With HSE06 + SOC, we obtain for Au3NbTe4 [P-43m, #215] an intrinsic conductivity normalised by the relaxation time τ at 900 K of 0.0023 ×10¹⁸ per Ω m s.